Simulation summary

According to PET-MAD-S 1.6 (machine-learned potential), HfTi2 (C2/m) has a formation energy of 0.1 eV per atom.
According to GGA-PBEsol, Be2HgCdS4 (#156) has a formation energy of -0.6 eV per atom.
At the DFT-LDA level, a two-dimensional structure of ordered GaTe0.5Se0.5 (#164) (1-layer) (remark: doubtful: it includes the strain energy of another functional's geometry) shows a formation energy of -0.4 eV per atom.
According to SevenNet-l3i5 (machine-learned potential), Nb4Ca2SrBaO12 (#107) has a formation energy of -2.7 eV per atom.
According to MACE-MPA-0 (machine-learned potential), MoPt2-type Ni2V has a formation energy of -0.2 eV per atom.
At the GGA-PBEsol level, PdNa2H4 (#139) shows a formation energy of -0.3 eV per atom.
According to revTPSS, Ni6Ca2P5 (#139) (remark: doubtful: it includes the strain energy of another functional's geometry) has a formation energy of -0.8 eV per atom.
According to GGA-PBEsol, PdPtSi2 (#31) has a formation energy of -0.7 eV per atom.
At the vdW-DF level, NiCoFe (#10) (remark: doubtful: it includes the strain energy of another functional's geometry) shows a formation energy of 0.0 eV per atom.
At the PBE+D3(BJ) level, As2Se3 (R-3m) shows a formation energy of -0.1 eV per atom. Experiment gives As2Se3 (phase not stated) a formation enthalpy of -102.51 kJ/mol (single crystal, 298.15 K).
According to rSCAN, wurtzite GaP (P63mc) (remark: doubtful: it includes the strain energy of another functional's geometry) has a formation energy of -0.5 eV per atom. Experimentally, GaP (sphalerite, F-43m) has a formation enthalpy of -24.4 kcal/mol (298 K, dissociation pressure).
At the rev-vdW-DF2 level, a sheet of GeSb2S2Te2 (R3m) (1 layer) (remark: doubtful: it includes the strain energy of another functional's geometry) shows a formation energy of -0.1 eV per atom.